DFT results

We ran MACE-MPA-0 (machine-learned potential) on Ta2Nb4C3 in No. 12 (C2/m chemical order, 50% hetero-pairs) and found that its formation energy per atom is -0.56 eV/atom. We ran LAK on Cd6SSe2Te3 in No. 5 (remark: doubtful: it includes the strain energy of another functional's geometry) and found that its formation energy per atom is -0.52 eV/atom. When TiVGe2Si2 in No. 22 is calculated with GGA-PBE (remark: doubtful: it includes the strain energy of another functional's geometry), the formation energy per atom is -0.36 eV/atom. We ran MACE-MPA-0 (machine-learned potential) on LuTaO4 in C2 and found that its formation energy per atom is -3.41 eV/atom. We ran MACE-MPA-0 (machine-learned potential) on ordered MgSe0.2Te0.8 in No. 160 and found that its formation energy per atom is -0.96 eV/atom. When ZrMnC in I-4m2 is calculated with GGA-PBEsol, the formation energy per atom is -0.10 eV/atom. When ordered Sc0.5In0.5N in No. 156 is calculated with GGA-PBE, the formation energy per atom is -0.98 eV/atom. When ordered In0.75Ga0.25Sb in No. 8 is calculated with AM05 (remark: doubtful: it includes the strain energy of another functional's geometry), the formation energy per atom is -0.07 eV/atom. When Y2Al3BN6 in No. 8 is calculated with r²SCAN (remark: doubtful: it includes the strain energy of another functional's geometry), the formation energy per atom is -1.27 eV/atom. When Ti5C2N3 in C2/m is calculated with PET-OMat-S (machine-learned potential), the formation energy per atom is -1.45 eV/atom. When Pt3Se2Te4 in No. 12 (C2/m chemical order, 39% hetero-pairs) is calculated with PBE+D3(BJ), the formation energy per atom is -0.36 eV/atom. When Al3AsSb2 in P3m1 is calculated with r²SCAN+rVV10, the formation energy per atom is -0.31 eV/atom. We ran WC on CrMoC in No. 156 (remark: doubtful: it includes the strain energy of another functional's geometry) and found that its formation energy per atom is -0.09 eV/atom. When Pb2SSe in Imma is calculated with GGA-PBE, the formation energy per atom is -0.55 eV/atom. When CaAgCoF6 in P-31c is calculated with PBE+U, the formation energy per atom is -2.65 eV/atom. When YGaN2 in No. 123 is calculated with PET-OMat-S (machine-learned potential), the formation energy per atom is -0.70 eV/atom. We ran GGA-PBE on CuFeCl4 in No. 65 and found that its formation energy per atom is -0.71 eV/atom. We ran r²SCAN on ScGe2SbSe5 in No. 156 (remark: doubtful: it includes the strain energy of another functional's geometry) and found that its formation energy per atom is -0.67 eV/atom. We ran PET-OMat-S (machine-learned potential) on Al2AgCu in No. 187 and found that its formation energy per atom is -0.08 eV/atom. We ran SevenNet-l3i5 (machine-learned potential) on Sc2Mn2N3Cl3 in P-6m2 and found that its formation energy per atom is -0.91 eV/atom. We ran MACE-MPA-0 (machine-learned potential) on Fe3Pt in No. 166 and found that its formation energy per atom is -0.03 eV/atom. We ran DFT-LDA on rock-salt InSe in Fm-3m and found that its formation energy per atom is -0.47 eV/atom. In experiments on InSe (phase not stated), the formation enthalpy is -118 kJ/mol (298.15 K). When CdS in P-6m2 is calculated with MACE-MPA-0 (machine-learned potential) (remark: doubtful: it includes the strain energy of another functional's geometry), the formation energy per atom is -0.36 eV/atom. Experiment gives CdS (P63mc) a formation enthalpy of -144 kJ/mol (298 K). We ran PET-OMat-S (machine-learned potential) on TiNiSi in No. 189 and found that its formation energy per atom is -0.79 eV/atom.